First-principles data

* trigonal Nb₃TiC₂P₂ (P3m1): HSE06 electronic density of states near the Fermi level (within about 0.2 eV) 0.236 states/eV per atom
* cubic AlZnCuPd(110) (F4̄3m), film 8.4 angstroms in thickness: HSE06 electronic density of states near the Fermi level (within about 0.2 eV) 0.280 states/eV per atom
* Nb5In2 (C2/m), (100) surface, 9.9 Å film: GAM electronic density of states near the Fermi level (within about 0.2 eV) 0.851 states/eV per atom
* tetragonal TiZr₄C₅ (I4/mmm): PBEsol electronic density of states near the Fermi level (within about 0.2 eV) 0.148 states/eV per atom, arithmetic mean of the Voigt and Reuss shear moduli 169.6 GPa, modulus of elasticity (Hill average) 411.4 GPa, elastic stiffness constant C11 459.4 GPa, elastic stiffness constant C12 146.4 GPa, elastic stiffness constant C13 108.6 GPa
* InZn₂Hf₃, (101) film, ~12 Å slab cut parallel to the {301} planes of the tetragonal parent structure: r²SCAN electronic density of states near the Fermi level (within about 0.2 eV) 0.982 states/eV per atom
* L12 Rh₃V(111), film 6.5 angstroms in thickness: HSE06 electronic density of states near the Fermi level (within about 0.2 eV) 0.753 states/eV per atom
* hexagonal iridium(0001) (P6₃/mmc), film 15.5 angstroms in thickness: optPBE-vdW electronic density of states near the Fermi level (within about 0.2 eV) 1.281 states/eV per atom
* monoclinic Mo₈W₂Ta(110) (C2/m), film 8.3 angstroms in thickness: HSE06 electronic density of states near the Fermi level (within about 0.2 eV) 0.651 states/eV per atom
* tetragonal IrNdP(110) (I4₁md), film 4.3 angstroms in thickness: PBEsol electronic density of states near the Fermi level (within about 0.2 eV) 1.585 states/eV per atom, spin polarization ratio near the Fermi energy 86.11 %, maximum site-projected spin moment 3.212 μ_B
* ZnCo₂Sc₂, (100) film, approximately 10 Å thick, indexed in the ordered unit cell, with Ni on the outermost Co sites: PBEsol electronic density of states near the Fermi level (within about 0.2 eV) 0.831 states/eV per atom
* rhombohedral Sn₆AuNi(101̄0) (R3̄), film 9.2 angstroms in thickness: r²SCAN+rVV10 electronic density of states near the Fermi level (within about 0.2 eV) 0.399 states/eV per atom
* orthorhombic AlCuNi(001) (Cmcm), film 7.6 angstroms in thickness: LDA electronic density of states near the Fermi level (within about 0.2 eV) 0.458 states/eV per atom